PET-OMat-S (machine-learned potential) gives Co$_{7}$Ge [No. 225] (remark: without LO-TO splitting) an ω$_{max}$(Γ) of 275 cm⁻¹.
PET-MAD-S 1.6 (machine-learned potential) predicts that Ca$_{2}$MgAg$_{4}$Cd$_{3}$ [No. 115] (remark: without LO-TO splitting) has an ω$_{max}$(Γ) of 218 cm⁻¹.
PET-MAD-S 1.6 (machine-learned potential) gives IrGa$_{2}$ [No. 225] (remark: without LO-TO splitting) an ω$_{max}$(Γ) of 187 cm⁻¹.
PBEsol gives Ag$_{2}$CuSn [No. 225] (remark: without LO-TO splitting) an ω$_{max}$(Γ) of 147 cm⁻¹.
r²SCAN predicts that Al4P3As [R3m] (remark: without LO-TO splitting) has an ω$_{max}$(Γ) of 465 cm⁻¹.
MEAM (force field) gives MnFeCoNi [No. 119] (remark: without LO-TO splitting) an ω$_{max}$(Γ) of 270 cm⁻¹.
PET-MAD-S 1.6 (machine-learned potential) predicts that Zr3TiC2In2 [P3m1] (remark: without LO-TO splitting) has an ω$_{max}$(Γ) of 561 cm⁻¹.
HSE06 gives Hf$_{3}$Zr$_{3}$CoSb$_{2}$ [No. 189] (remark: without LO-TO splitting) an ω$_{max}$(Γ) of 212 cm⁻¹.
BEEF-vdW predicts that TaRuCo2 [P4/mmm] (-1.2% uniaxial strain along [100]) (remark: without LO-TO splitting) has an ω$_{max}$(Γ) of 238 cm⁻¹.
SevenNet-0 (machine-learned potential) predicts that Ni$_{3}$PO$_{7}$ [No. 160] (remark: not the ground state; doubtful: it relaxed to a cell whose proportions differ from the given one's by over 8%; without LO-TO splitting) has an ω$_{max}$(Γ) of 902 cm⁻¹.
r²SCAN predicts that Cr$_{2}$FeN [No. 194] (remark: without LO-TO splitting) has an ω$_{max}$(Γ) of 641 cm⁻¹.
PET-MAD-S 1.6 (machine-learned potential) predicts that Ga$_{6}$NP$_{4}$As [No. 156] (remark: without LO-TO splitting) has an ω$_{max}$(Γ) of 603 cm⁻¹.